{"compound": "ZnVF5", "space_group": "C2/c", "system": "v_F^{×} (site 2 of 3), 28-site supercell", "method": "hybrid DFT (HSE06)", "calculated HOMO-LUMO energy gap ΔE_HL [eV]": 1.003, "net magnetic moment of the simulation cell (spin only) [μ_B]": 9, "maximum site-projected spin moment [μ_B]": 2.681}
{"compound": "In7As3Sb4", "space_group": "Cm", "system": "V_In^{×} (site 4 of 7), 42-site supercell", "method": "CAM-B3LYP", "calculated HOMO-LUMO energy gap ΔE_HL [eV]": 0.000}
{"compound": "TaTe3", "space_group": "P21/m", "system": "V_Ta^{×} (site 1 of 2), 32-site supercell", "method": "HSE06+D3(BJ)", "calculated HOMO-LUMO energy gap ΔE_HL [eV]": 0.000}
{"compound": "ferroelectric lithium niobate", "space_group": "R3c", "system": "Ca_Nb, substitution level 1/8", "method": "hybrid DFT (HSE06)", "calculated HOMO-LUMO energy gap ΔE_HL [eV]": 2.482, "net magnetic moment of the simulation cell (spin only) [μ_B]": 3, "maximum site-projected spin moment [μ_B]": 0.709}
{"compound": "ordered Mg0.5Cd0.5S", "space_group": "P-4m2", "system": "Au_Mg, substitution level 1/8", "method": "DSH", "calculated HOMO-LUMO energy gap ΔE_HL [eV]": 1.743, "net magnetic moment of the simulation cell (spin only) [μ_B]": 1, "maximum site-projected spin moment [μ_B]": 0.354}
{"compound": "Sr2CaMoO6", "space_group": "P21/c", "system": "K substituting for Sr, 1 in 8", "method": "HSEsol", "calculated HOMO-LUMO energy gap ΔE_HL [eV]": 2.089, "net magnetic moment of the simulation cell (spin only) [μ_B]": 1, "maximum site-projected spin moment [μ_B]": 0.619}
{"compound": "Sc6Cu2O", "space_group": "P21/c", "system": "V_Sc^{×} (site 2 of 3), 36-site supercell", "method": "DFT (r2SCAN)", "calculated HOMO-LUMO energy gap ΔE_HL [eV]": 0.000}
{"compound": "Sn3Bi12S19Cl2", "space_group": "Cm", "system": "middle one of the dopant pairs", "method": "MS0", "calculated HOMO-LUMO energy gap ΔE_HL [eV]": 0.000}
{"compound": "Zn2Cr3AlSe8", "space_group": "R-3m", "system": "V_Se^{×} (next to 1 Al, 2 Cr and 1 Zn), 28-site supercell", "method": "hybrid DFT (HSE06)", "calculated HOMO-LUMO energy gap ΔE_HL [eV]": 0.000, "net magnetic moment of the simulation cell (spin only) [μ_B]": 20, "maximum site-projected spin moment [μ_B]": 3.616}
{"compound": "Bi3SbSe3Te3", "space_group": "Cm", "system": "Sn_Bi (site 1 of 3), substitution level 1/12", "method": "HSE06+D3(BJ)", "calculated HOMO-LUMO energy gap ΔE_HL [eV]": 0.000}
{"compound": "zinc-blende GaSb", "space_group": "F-43m", "system": "C substituting for Ga, 1 in 16", "method": "hybrid DFT (HSE06)", "calculated HOMO-LUMO energy gap ΔE_HL [eV]": 0.000}
{"compound": "RbScGeBr6", "space_group": "P312", "system": "Ti_Sc, substitution level 1/6", "method": "hybrid DFT (HSE06)", "calculated HOMO-LUMO energy gap ΔE_HL [eV]": 2.536, "net magnetic moment of the simulation cell (spin only) [μ_B]": 1, "maximum site-projected spin moment [μ_B]": 0.919}
{"compound": "ZrTi3Te8", "system": "sheet", "method": "r²SCAN+rVV10", "calculated HOMO-LUMO energy gap ΔE_HL [eV]": 0.000}
{"compound": "CsFeMo2O8", "space_group": "P-3m1", "system": "V_Mo^{×}, 36-site supercell", "method": "HISS", "remark": "not the ground state", "calculated HOMO-LUMO energy gap ΔE_HL [eV]": 3.888, "net magnetic moment of the simulation cell (spin only) [μ_B]": 15, "maximum site-projected spin moment [μ_B]": 4.208}
{"compound": "ordered Sn0.5Ge0.5Sb2Te4", "space_group": "Pm", "system": "Te_Sb^{×} (site 2 of 4), 28-site supercell", "method": "DFT (LDA)", "calculated HOMO-LUMO energy gap ΔE_HL [eV]": 0.000}
{"compound": "ZrPdSi", "space_group": "Pnma", "system": "Y substituting for Zr, 1 in 8", "method": "DFT-PBEsol", "calculated HOMO-LUMO energy gap ΔE_HL [eV]": 0.000}
{"compound": "2H-ScCuO2", "space_group": "P63/mmc", "system": "Nb substituting for Sc, 1 in 8", "method": "DFT (r2SCAN)", "calculated HOMO-LUMO energy gap ΔE_HL [eV]": 0.000}
{"compound": "SnGe5Si2", "space_group": "Amm2", "system": "neutral Ge vacancy (site 3 of 4), 32-atom cell", "method": "DFT-PBEsol", "calculated HOMO-LUMO energy gap ΔE_HL [eV]": 0.000}
{"compound": "HgP2", "space_group": "P63/mmc", "system": "Ag substituting for Hg, 25% Ag", "method": "hybrid DFT (HSE06)", "calculated HOMO-LUMO energy gap ΔE_HL [eV]": 0.000}
{"compound": "ordered In0.125Ga0.875Sb", "space_group": "Cm", "system": "As_Sb (site 8 of 8), substitution level 1/24", "method": "mBEEF", "calculated HOMO-LUMO energy gap ΔE_HL [eV]": 0.000}
{"compound": "ordered Cd0.625Zn0.375Se0.25Te0.75", "space_group": "R3m", "method": "DFT-PBEsol", "calculated HOMO-LUMO energy gap ΔE_HL [eV]": 0.140}
{"compound": "KYSiS4", "space_group": "P21", "system": "Bi_Si, substitution level 1/4", "method": "DD-RSH-CAM", "calculated HOMO-LUMO energy gap ΔE_HL [eV]": 1.888, "net magnetic moment of the simulation cell (spin only) [μ_B]": 1, "maximum site-projected spin moment [μ_B]": 0.338}
{"compound": "BaP2O4H4", "space_group": "Ccce", "system": "N substituting for O, 1 in 16", "method": "r²SCAN0", "calculated HOMO-LUMO energy gap ΔE_HL [eV]": 3.928, "net magnetic moment of the simulation cell (spin only) [μ_B]": 1, "maximum site-projected spin moment [μ_B]": 0.570}
{"compound": "Ag2CdSnS2Se2", "space_group": "Fmm2", "system": "Br_S, substitution level 1/8", "method": "DFT (LDA)", "calculated HOMO-LUMO energy gap ΔE_HL [eV]": 0.000}